Simulation summary

According to r2SCAN, YBO3 (yttrium orthoborate) (Cmcm, no. 63) has a mean phonon frequency ⟨ω⟩ for Y atoms of 190 cm-1, a mean phonon frequency ⟨ω⟩ for B atoms of 830 cm-1 and a mean phonon frequency ⟨ω⟩ for O atoms of 516 cm-1.
According to r2SCAN+U, FeGaF6 (R-3, no. 148) (at 600 K) has a lattice thermal conductivity κL in the a direction of 3.7 W/(m·K), a lattice thermal conductivity along the b axis of 3.7 W/(m·K) and a κL along c of 5.2 W/(m·K).
According to r2SCAN, SrZrTeO6 (P-31c, no. 163) has a Sr c-axis RMS displacement at 298 K of 0.080 angstrom, a r.m.s. amplitude of thermal vibration of Sr transverse to the c-axis at T = 298 K of 0.099 angstrom, a Zr c-axis RMS displacement at 298 K of 0.111 angstrom, a r.m.s. amplitude of thermal vibration of Zr transverse to the c-axis at T = 298 K of 0.068 angstrom, a Te c-axis RMS displacement at 298 K of 0.078 angstrom and a r.m.s. amplitude of thermal vibration of Te transverse to the c-axis at T = 298 K of 0.065 angstrom.
According to r2SCAN+U and HSE06, MgVSiO5 (P1, no. 1) has a high-frequency dielectric constant of 3.76, a phonon contribution to the static permittivity of 9.94, a RI of 1.94, an optical birefringence of 0.142, an optical reflectivity at photon energies below Eg of 0.102 and a clamped-ion polarisability of 9.42 Å³ per formula unit.
According to r2SCAN+U, SrNi(SeO4)2 (R-3, no. 148) has a root-mean-square displacement of Sr along one axis at 298 K of 0.124 angstrom, a root-mean-square displacement of Ni along one axis at 298 K of 0.082 angstrom, a root-mean-square displacement of Se along one axis at 298 K of 0.078 angstrom and a root-mean-square displacement of O along one axis at 298 K of 0.106 angstrom.
At the PBEsol level, D03 Fe3Co shows a 300 K current-weighted mean free path of conduction electrons of 23 nm and a spin polarisation of the current towards the majority spin of 75 %.
At the r2SCAN level, LaTeF (P63/mmc) shows a specific heat cv at 298 K of 0.249 J/(g K).
According to HSE06+SOC, hole-type charge carriers in Bi3O4F (P2/c, no. 13) has a 900 K Seebeck coefficient when doped to 1e+18 carriers per cubic centimeter of 714 μV/K, a 900 K Seebeck coefficient when doped to 1e+19 carriers per cubic centimeter of 516 μV/K, a 900 K Seebeck coefficient when doped to 1e+20 carriers per cubic centimeter of 318 μV/K and a 900 K Seebeck coefficient when doped to 1e+21 carriers per cubic centimeter of 124 μV/K.
At the r2SCAN+rVV10 level, hexagonal boron nitride shows a combined compliance S11 + S12 (0 K) of 0.91 1/TPa, a 0 K compliance matrix element S13 of -0.02 1/TPa and a 0 K compliance matrix element S33 of 27.8 1/TPa.
According to r2SCAN+rVV10, Ca2GeS4 (Pnma) has a vibrational Helmholtz free energy at 50 K of 40 meV per atom, a vibrational Helmholtz free energy at 100 K of 37 meV per atom, a vibrational Helmholtz free energy at 200 K of 21 meV per atom, a vibrational Helmholtz free energy at 298 K of -4 meV per atom, a vibrational Helmholtz free energy at 600 K of -123 meV per atom and a vibrational Helmholtz free energy at 1000 K of -339 meV per atom.
At the r2SCAN level, Sr6(BP4O16)(PO4) (I-4c2, no. 120) shows a vibrational Helmholtz free energy at 50 K of 86 meV per atom, a vibrational Helmholtz free energy at 100 K of 84 meV per atom, a vibrational Helmholtz free energy at 200 K of 74 meV per atom, a vibrational Helmholtz free energy at 298 K of 57 meV per atom, a vibrational Helmholtz free energy at 600 K of -27 meV per atom and a vibrational Helmholtz free energy at 1000 K of -190 meV per atom.
According to r2SCAN+SOC, electrons in Mg3Sn2O7 (Cmc21) has a maximum power factor per unit relaxation time (PF/τ) at room temperature of 2.3 ×10¹⁰ W/(m K² s), a maximum power factor per unit relaxation time (PF/τ) at 600 K of 6.5 ×10¹⁰ W/(m K² s) and a maximum power factor per unit relaxation time (PF/τ) at 900 K of 12 ×10¹⁰ W/(m K² s).
According to HSE06, Ag2SiS3 (P2_1/c, no. 14) has a high-frequency dielectric constant of 5.42, a RI of 2.33, an optical birefringence of 0.056, an optical reflectivity at photon energies below Eg of 0.159 and a clamped-ion polarisability of 18.3 Å³ per formula unit.
According to r2SCAN, AuOCl (R-3) has a high-frequency dielectric constant of 5.72, a phonon contribution to the static permittivity of 0.89, a RI of 2.39, an optical birefringence of 0.199, an optical reflectivity at photon energies below Eg of 0.168 and a clamped-ion polarisability of 8.51 Å³ per formula unit.
According to r2SCAN+U, Rb5LiNiSi2O8 (C2/c, no. 15) has a Ni rms displacement from equilibrium along a, ⟨u_a²⟩^(1/2), at 298 K of 0.102 angstrom, a Ni rms displacement from equilibrium along b, ⟨u_b²⟩^(1/2), at 298 K of 0.109 angstrom, a Ni c-axis RMS displacement at 298 K of 0.098 angstrom, a Si rms displacement from equilibrium along a, ⟨u_a²⟩^(1/2), at 298 K of 0.102 angstrom, a Si rms displacement from equilibrium along b, ⟨u_b²⟩^(1/2), at 298 K of 0.108 angstrom and a Si c-axis RMS displacement at 298 K of 0.097 angstrom.
At the r2SCAN level, Al2SeO6 (Pnnm, no. 58) (at 300 K) shows a frequency ω at which the normalized cumulative κL of 100 nm grains reaches 50% of 153 cm-1 and a frequency ω at which the normalized cumulative κL of 100 nm grains reaches 90% of 353 cm-1.
At the r2SCAN level, Ba2CuWO6 (I4/mmm) shows a Ba c-axis RMS displacement at 298 K of 0.089 angstrom, a r.m.s. amplitude of thermal vibration of Ba transverse to the c-axis at T = 298 K of 0.076 angstrom, a Cu c-axis RMS displacement at 298 K of 0.097 angstrom, a r.m.s. amplitude of thermal vibration of Cu transverse to the c-axis at T = 298 K of 0.061 angstrom, a W c-axis RMS displacement at 298 K of 0.062 angstrom and a r.m.s. amplitude of thermal vibration of W transverse to the c-axis at T = 298 K of 0.057 angstrom.
At the r2SCAN level, InVO4 (indium orthovanadate) (C2/m, no. 12) (remark: has imaginary modes) shows a high-frequency dielectric constant of 5.11, a RI of 2.26, an optical birefringence of 0.490, an optical reflectivity at photon energies below Eg of 0.149, a clamped-ion polarisability of 10.8 Å³ per formula unit and a maximum polar-mode LO frequency ωLO of 1030 cm-1.
According to r2SCAN+rVV10, C4H4MnN8O2 (P2_1/c, no. 14) has a mean Mn on-site force constant of 144 N/m, a mean C on-site force constant of 833 N/m, a mean O on-site force constant of 314 N/m, a mean N on-site force constant of 712 N/m and a mean H on-site force constant of 233 N/m.
According to r2SCAN+U, MnScO3 (P6_3cm, no. 185) (at 300 K) has a lattice thermal conductivity κL in the a direction of 7.4 W/(m·K), a lattice thermal conductivity along the b axis of 7.4 W/(m·K) and a κL along c of 12 W/(m·K).
At the HSE06+SOC level, hole-type charge carriers in BaMoO4 (barium molybdate(VI)) (P2_1/m, no. 11) shows a maximum power factor per unit relaxation time (PF/τ) at room temperature of 19 ×10¹⁰ W/(m K² s), a maximum power factor per unit relaxation time (PF/τ) at 600 K of 32 ×10¹⁰ W/(m K² s) and a maximum power factor per unit relaxation time (PF/τ) at 900 K of 37 ×10¹⁰ W/(m K² s).
At the HSE06+SOC level, hole-type charge carriers in Ba3Bi2O6 (I4/mmm, no. 139) shows a maximum power factor per unit relaxation time (PF/τ) at room temperature of 5.7 ×10¹⁰ W/(m K² s), a maximum power factor per unit relaxation time (PF/τ) at 600 K of 11 ×10¹⁰ W/(m K² s) and a maximum power factor per unit relaxation time (PF/τ) at 900 K of 15 ×10¹⁰ W/(m K² s).
According to r2SCAN, Tl3BS3 (P2_1/m, no. 11) has a S rms displacement from equilibrium along a, ⟨u_a²⟩^(1/2), at 298 K of 0.197 angstrom, a S rms displacement from equilibrium along b, ⟨u_b²⟩^(1/2), at 298 K of 0.164 angstrom and a S c-axis RMS displacement at 298 K of 0.210 angstrom.
According to r2SCAN+rVV10, Sr3GeO (Pnma, no. 62) has a mean Sr on-site force constant of 82 N/m, a mean Ge on-site force constant of 58 N/m and a mean O on-site force constant of 91 N/m.